Sr3As2 (Immm) was studied in HISS, where its calculated smallest direct gap equals 0.879 eV and its orientationally averaged effective hole mass (harmonic average) equals 0.710 m_0.